DFT results

Bi2SbTe3 in P-3m1 | r²SCAN+rVV10 | crystal density: 7.47 g cm⁻³ | energy above the convex hull of competing phases: 7 meV per atom | atomisation energy per atom: 2.78 eV/atom | N(E_F): 0.02 per eV per atom
NaW5ReAsTe7 in P1, triclinic | r2SCAN meta-GGA | crystal density: 9.28 g cm⁻³ | energy above the convex hull of competing phases: 63 meV per atom | atomisation energy per atom: 4.64 eV/atom | N(E_F): 0.39 per eV per atom
NiAs2O4 in P42/mbc, tetragonal | r²SCAN+U | crystal density: 4.70 g cm⁻³ | energy above the convex hull of competing phases: -39 meV per atom
ZnSnP2 in Cm, monoclinic | r2SCAN meta-GGA | crystal density: 4.52 g cm⁻³ | energy above the convex hull of competing phases: 12 meV per atom | atomisation energy per atom: 3.14 eV/atom [experiment: ZnSnP2 (chalcopyrite, I-42d): density = 4.52 g/cm³ (298 K, X-ray)]